monoclinic ordered Sr0.25Ca0.75ZrO3 [Pm] was studied in MS0, where its median optical transition energy equals 8.843 eV.
tetragonal Ni2La3N3Sb2 [I4/mmm] was studied in r²SCAN, where its volume per atom equals 18 Å³/atom.